First-principles data

cubic UKCsBr6 [F-43m]; DFT (r2SCAN); largest local magnetic moment (spin contribution) 2.135 Bohr magnetons
tetragonal Pd8Fe [I4/mmm], neutral Pd vacancy defect (next to 1 Fe and 11 Pd), cell size N_atoms = 27; HSEsol; largest local magnetic moment (spin contribution) 3.842 Bohr magnetons
monoclinic Ti2SrO5 [C2], neutral Ti vacancy defect (site 3 of 3), cell size N_atoms = 48; DFT-PBEsol; largest local magnetic moment (spin contribution) 0.738 Bohr magnetons
ilmenite TiNiO3 [R-3]; DFT (LDA) (remark: not the ground state); largest local magnetic moment (spin contribution) 1.466 Bohr magnetons; vs expt.: ordered moment 2.25 μB (ilmenite, for Ni)